Calculated properties

transition-state theory on HSE06-D3(BJ)//r2SCAN+rVV10 run on Cl-covered α-cristobalite SiO2(101) (Cl coverage 4.9 nm⁻²), reaction MoCl5 → MoCl4* + Cl* (opening one of the surface's Si-O bonds), 1.63 nm² cell, gas at 10 Pa (remark: r2SCAN+rVV10 missed its lab check on sticking probabilities; a lower path may exist; the product can fall back, so it assumes a further step that takes 1 s; with estimated vibrations) finished: log10 of the net rate per site in s⁻¹ at 150 °C, ignoring competing reactions = -35.0, log10 of the net rate per site in s⁻¹ at 250 °C, ignoring competing reactions = -28.6, log10 of the net rate per site in s⁻¹ at 350 °C, ignoring competing reactions = -24.2, log10 of the net rate per site in s⁻¹ at 450 °C, ignoring competing reactions = -21.9
transition-state theory on rev-vdW-DF2//r2SCAN+rVV10 run on pristine Cu(111), reaction AlHMe2 → AlMe2* + H* (AlHMe2 = hydridodimethylaluminium) at a full inhibitor layer of butanethiol (bound by BuSH → C4H9S* + ½ H2; 6.1 per nm²), 1.48 nm² cell, gas at 10 Pa (remark: not checked against measurements; assumes that the H is carried off; from a constrained structure, not a true saddle; the top may be a constrained point on the way into the layer; with estimated vibrations) finished: log10 of the net rate per site in s⁻¹ at 150 °C, ignoring competing reactions = -25.1, log10 of the net rate per site in s⁻¹ at 250 °C, ignoring competing reactions = -20.3, log10 of the net rate per site in s⁻¹ at 350 °C, ignoring competing reactions = -16.9
transition-state theory on rev-vdW-DF2//r2SCAN+rVV10 run on bare TiN(100) slab, reaction MoCl5 → MoCl4* + Cl* at a full inhibitor layer of ethanethiol (bound by EtSH → C2H5S* + ½ H2; 5.0 per nm²), less one molecule per cell,, 1.78 nm² cell, gas at 10 Pa (remark: not checked against measurements; from a constrained structure, not a true saddle; the product can fall back, so it assumes a further step that takes 1 s; with estimated vibrations) finished: log10 of the net rate per site in s⁻¹ at 250 °C, ignoring competing reactions = -3.1, log10 of the net rate per site in s⁻¹ at 400 °C, ignoring competing reactions = -2.3, log10 of the net rate per site in s⁻¹ at 550 °C, ignoring competing reactions = -1.8
transition-state theory on optB88-vdW//r2SCAN+rVV10 run on bare Ru(0001), bis(cyclopentadienyl)dimethylhafnium adsorbed on a full inhibitor layer of (dimethylamino)trimethylsilane (bound by SiMe3(NMe2) → SiC5H14N* + ½ H2; 1.9 per nm²), 1.57 nm² cell, gas at 10 Pa (remark: not checked against measurements; with estimated vibrations) finished: log10 of the equilibrium fractional coverage of the molecular (non-dissociated) precursor state at 250 °C, ignoring its reactions = -7.5
r2SCAN+rVV10 run on amorphous MoO3 with 4.1 OH per nm² (a model of molybdenum's native oxide), carrying the product of Mo(MeCp)(CO)2(NO) → Mo(MeCp)(CO)(NO)* + CO, H2 adsorbed, 1.46 nm² cell (remark: one patch of a glass that a learned potential made; the precursor's own reaction is doubtful) finished: dipole moment change per cell upon adsorption (positive end outward = positive) = 0.03 e Å, ZPE correction to the adsorption energy = 0.06 eV, entropy change upon adsorption within the harmonic approximation, T = 250 °C, p = 1 bar = -80 J/(mol K)
transition-state theory on optB88-vdW//r2SCAN+rVV10 run on amorphous HfO2 with 6.7 OH/nm², reaction [C4H10O3Si]H* + Hf(NMe2)4 → [C4H10O3Si]Hf(NMe2)3* + HNMe2 (Hf(NMe2)4 = tetrakis(dimethylamido)hafnium) at a full inhibitor layer of butyltrihydroxysilane (bound by Si(nBu)(OH)3 + OH* → SiC4H11O3* + H2O; 4.2 per nm²), less one molecule per cell,, 1.19 nm² cell, gas at 10 Pa (remark: not checked against measurements; one patch of a glass that a learned potential made; the reference layer relaxed to a lower form; with estimated vibrations) finished: log10 of the net rate per site in s⁻¹ at 150 °C, ignoring competing reactions = 4.1, log10 of the net rate per site in s⁻¹ at 250 °C, ignoring competing reactions = 4.1, log10 of the net rate per site in s⁻¹ at 350 °C, ignoring competing reactions = 3.6
HSE06-D3(BJ)//r2SCAN+rVV10 run on amorphous Si3N4 with 4.3 NH2 and 4.3 NH per nm², tetrakis(dimethylamido)hafnium adsorbed on a full inhibitor layer of pinacolborane (bound by HBpin + H* → BC6H12O2* + H2; 1.7 per nm²), 1.16 nm² cell (remark: not checked against measurements; one patch of a glass that a learned potential made; the slab has a lower form) finished: molecular ΔE_ads (negative for binding) = -0.89 eV
transition-state theory on r2SCAN+rVV10 run on pristine W(110), Si2Cl6 adsorbed on a full inhibitor layer of aniline (bound by aniline → C6H6N* + ½ H2; 2.7 per nm²), 1.48 nm² cell (remark: not checked against measurements; with estimated vibrations) finished: log10 of the pre-exponential for desorption of the adsorbed molecule without reaction, in s⁻¹, at 400 °C = 16.9